DFT results

Crystal  System  Functional  Remark  Result
α-quartz SiO2  defect pair of As substituting for Si and a Si vacancy, charge 0, spin 1/2, about C1 symmetry, nucleus: O with 1 O at 1.33 Å, part of the defect and with the most spin  r2SCAN on HSE06 geometries  in a test radical the isotropic part was over 25% off the all-electron value  isotropic ¹⁷O hyperfine constant A_iso -86.3 MHz; ¹⁷O anisotropic hfi parameter (A∥ − a)/2 -121 MHz
monoclinic HfO2  defect pair of C substituting for O and N substituting for O, charge 0, spin 1/2, on the O site with 4 Hf at a mean 2.20 Å and the O site with 3 Hf at a mean 2.08 Å, about C1 symmetry, nucleus: O with 3 Hf at 2.02 to 2.14 Å, 3.1 Å from the atom with the most spin  PBEsol on HSE06 geometries  this charge is never the stable one  isotropic ¹⁷O hyperfine constant A_iso -3.33 MHz; ¹⁷O anisotropic hfi parameter (A∥ − a)/2 -1.85 MHz; eQV_zz/h at the ¹⁷O nucleus -0.72 MHz; spin-up minus spin-down electron count in the atom's Voronoi cell 0.018 electrons